formula & space group & case & method & remark & result \\
\hline
La6Sc3CoPt5 & Pm & middle pair & r²SCAN & - & shortest Co···Co pair distance d$_{min}$ 4.256 Å \\
Cu$_{2}$NiCo & R$\bar{3}$m & - & r²SCAN & - & computed band gap 0.00 eV \\
BaSr5O6 & C2/m & (010) surface, 5.5 Å film & GGA-PBEsol & - & VBM depth below vacuum 2.82 eV \\
Ni$_{5}$Pt$_{3}$ & Cmmm & neutral O$_{i}$ center, 32-atom cell & r²SCAN & - & largest displacement magnitude among host-lattice atoms 0.397 Å \\
Sn$_{3}$Ag$_{8}$ & C2/m & Al$_{Sn}$ center (next to 11 Ag and 1 Sn), 1 in 9 & GGA-PBEsol & - & ΔE$_{sub}$ -0.18 eV \\
PtMnSe$_{4}$ & C2/m & Cr$_{Mn}$ center, 1 in 6 & r²SCAN & not the ground state; doubtful: the moment doesn't fit the electron count, so bands are partly filled on this k-mesh & net spin magnetization integrated over the cell 17.74 Bohr magnetons; max. atomic spin moment m$_{s}$ 3.450 Bohr magnetons \\
RhSc$_{4}$Mg$_{3}$ & P4/mmm & neutral V$_{Sc}$ center (13-fold site), 32-atom cell & r²SCAN & - & N(E) within ~0.4 eV of E$_{F}$ 0.812 states/eV per atom; spin polarization near the Fermi level 11.97 %; max. atomic spin moment m$_{s}$ 0.481 Bohr magnetons \\
Nb2MoRu & P4/mmm & neutral Mo-on-Ru antisite, 32-atom cell & GGA-PBEsol & - & N(E) within ~0.4 eV of E$_{F}$ 0.533 states/eV per atom \\
AlGaCu$_{2}$Se$_{4}$ & I$\bar{4}$2m & Br$_{Se}$ center, 1 in 16 & GGA-PBEsol & - & computed energy gap between occupied and unoccupied states 0.000 eV \\
Cs3GaAs2 & C2/c & - & PBEsol+D3(BJ) & doubtful & harmonic mean of the directional hole effective masses 1.260 m_0 \\
Bi$_{2}$VZr$_{3}$Hf$_{3}$ & P31m & Ta$_{Zr}$ center, 1 in 9 & mBEEF & doubtful: the cells may differ in a second way, such as a distortion that only some of them made, so their differences needn't come from the stated change & N(E) within ~0.4 eV of E$_{F}$ 0.783 states/eV per atom \\
MgTi4O8 & F-43m & (001) surface, 12.6 Å film & r²SCAN & - & mean nearest-neighbour (NN) spacing 1.945 Å; separation of the film's two opposite outermost atomic planes 10.57 Å; minimum distance between any two atoms 1.847 Å \\